Computed values

Crystal	Symmetry	Method	Remark	Enthalpy of mixing ΔH$_{mix}$ from the Amm2 end members CdZn$_3$O$_4$ and CdMg$_3$O$_4$ [meV/atom]
CdMg2ZnO4	Amm2	DFT (PBE)	doubtful: it includes the strain energy of another functional's geometry	-0.383